MgLu2HfO6 (R3, rhombohedral) / DD-r²SCANH / calculated minimum direct band gap 7.382 eV / median optical transition energy E_med 12.33 eV